DFT-LDA gives KMn2H7 [Cmmm] a theoretical band gap of 0.00 eV. DFT (PBEsol) gives MgZnLa<sub>2</sub>In<sub>2</sub> [Immm] a density of states within about 0.2 eV of the Fermi level of 1.020 states/eV per atom, a shear modulus (Hill average) of 23.69 GPa, a Young's modulus (Hill average) of 61.44 GPa, a Poisson's ratio (Hill average) of 0.296, a longitudinal speed of sound in a polycrystal of 3.623 km/s and a transverse speed of sound in a polycrystal of 1.948 km/s.